Computed values

RS-DDH+SOC gives YGaF6 [R-3] (on the lattice of InGaF6) a calculated smallest direct gap of 12.40 eV.

PET-MAD-S 1.6+D3(BJ) (machine-learned potential) predicts that ordered In₀.₈₇₅Al₀.₁₂₅Sb [R3m] (remark: without LO-TO splitting) has a highest zone-center phonon frequency of 312 cm-1.

SevenNet-0 (machine-learned potential) gives TaScP₂ [P4/mmm] a volume of 17.0 Å³/atom.

Experiment gives MnNi (L1_0, P4/mmm) a band gap of 0 eV (a metal, no gap). LDA+SOC predicts that L10 MnNi [P4/mmm] has a calculated band gap of 0.00 eV.